Co1 Cu4 La1 (Cmmm); r²SCAN; theoretical density: 8.18 g/cc; energy relative to the most stable decomposition products: 58 meV atom⁻¹; E$_{coh}$: 4.11 eV/atom; D(E$_F$): 0.54 per eV per atom
rock-salt CdO; GGA-PBE; theoretical density: 7.87 g/cc; energy relative to the most stable decomposition products: -620 meV atom⁻¹; E$_{coh}$: 2.94 eV/atom; D(E$_F$): 0.05 per eV per atom [experiment: density 8.192 g/cm³ (cubic), cohesive energy 3.2 eV per atom (rocksalt)]